r²SCAN run on Ag2GeTeSe2 (space group Imm2) finished: G = 12 GPa, modulus of elasticity = 33 GPa
r²SCAN run on bismuth platinum telluride BiPt2Te3 (space group P-3m1, No. 164) finished: G = 26 GPa, modulus of elasticity = 68 GPa
r²SCAN run on Be4Te3Se (space group P-4m2) finished: G = 45 GPa, modulus of elasticity = 110 GPa
r²SCAN run on ordered Hf0.25Zr0.75N (space group P-6m2, No. 187) finished: G = 175 GPa, modulus of elasticity = 429 GPa
r²SCAN run on intermetallic MgNi4Al8 (space group I4/mmm, No. 139) finished: G = 76 GPa, modulus of elasticity = 192 GPa
r2SCAN+rVV10 run on intermetallic HfBi2 (space group Pnnm, No. 58) finished: G = 43 GPa, modulus of elasticity = 110 GPa
r²SCAN run on copper manganese gallium sulfide CuMnGaS3 (space group Cm, No. 8) finished: G = 28 GPa, modulus of elasticity = 75 GPa
r²SCAN run on ordered Hf0.8Zr0.2C (space group I4/m, No. 87) finished: G = 189 GPa, modulus of elasticity = 450 GPa
r²SCAN run on intermetallic LaNi4Rh (space group Cmmm, No. 65) finished: G = 64 GPa, modulus of elasticity = 167 GPa
LDA run on In2Bi (space group P63/mmc) finished: G = 10 GPa, modulus of elasticity = 29 GPa
r2SCAN+rVV10 run on InAsSe (space group Pnma) finished: G = 13 GPa, modulus of elasticity = 33 GPa
GGA-PBEsol run on TmVO4 (space group I41/amd) finished: G = 56 GPa, modulus of elasticity = 149 GPa
r²SCAN run on intermetallic TaW (space group Fd-3m, No. 227) finished: G = 75 GPa, modulus of elasticity = 205 GPa
r2SCAN+rVV10 run on calcium lead telluride CaPbTe2 (space group P4/mmm, No. 123) finished: G = 26 GPa, modulus of elasticity = 64 GPa
r2SCAN+rVV10 run on Ag2GeTe2Se (space group Cmc21, No. 36) finished: G = 13 GPa, modulus of elasticity = 35 GPa
r²SCAN run on As6O6S2 (space group P-1, No. 2) finished: G = 4 GPa, modulus of elasticity = 10 GPa